{"formula": "Rh5Ge3", "case": "(100) film, about 14 Å thick", "xc": "hybrid DFT (HSE06)", "calculated E_gap [eV]": 0.00}
{"formula": "MgScZr2", "sg": "Pmm2", "case": "(110) surface, 5.1-Å-thick slab", "xc": "hybrid DFT (HSE06)", "N(E) within ~0.2 eV of EF [states/eV per atom]": 0.815}
{"formula": "Ba3Ti2PbO9", "sg": "P-3m1", "case": "fluorine replacing oxygen (F_O) (next to 2 Ti), site fraction 1/18", "xc": "DFT-PBEsol", "lattice constant a [Å]": 5.785, "unit-cell edge length c [Å]": 7.134, "doped-site bond distance d_avg, averaged over the 2 nearest neighbours [Å]": 2.235, "relative variation of the volume per atom [%]": 2.833}
{"formula": "Y3NiIn5", "sg": "P-62m", "case": "(10-10) surface, 6.4-Å-thick slab", "xc": "hybrid DFT (HSE06)", "remark": "doubtful: it includes the strain energy of another functional's geometry", "surface energy γ [J/m2]": 1.08}
{"formula": "TaSnPt2Se8", "sg": "Pm", "case": "neutral tantalum interstitial (Ta_i), 24-atom host supercell", "xc": "r²SCAN+D3(BJ)", "maximum host-atom displacement Δr_max [Å]": 2.535}
{"formula": "Ca2AsH", "sg": "P4/nmm", "xc": "SCAN+rVV10", "directionally averaged hole effective mass (harmonic mean) [m_e]": 0.571}
{"formula": "Zr2ZnIn", "sg": "P4/mmm", "case": "(110) surface, 8.6-Å-thick slab", "xc": "hybrid DFT (HSE06)", "calculated E_gap [eV]": 0.00}
{"formula": "LaRuGe3", "sg": "I4mm", "case": "(100) surface, 6.6-Å-thick slab", "xc": "hybrid DFT (HSE06)", "remark": "doubtful: it includes the strain energy of another functional's geometry", "surface energy γ [J/m2]": 1.23}